- wurtzite BeO in P63mc, Y on Be's site: r2SCAN meta-GGA local magnetic moment on the Y atom in charge state -2, within its PAW sphere 0.52 Bohr magnetons
- HfSiO4 in I41/amd, Y on Si's site: r2SCAN meta-GGA (remark: this charge state isn't settled) local magnetic moment on the Y atom in charge state +2, within its PAW sphere -0.01 Bohr magnetons
- 2H-MoTe2, point defect Y(Mo): r2SCAN+rVV10 (remark: the spin is unsure) local magnetic moment on the Y atom in charge state -2, within its PAW sphere 0.04 Bohr magnetons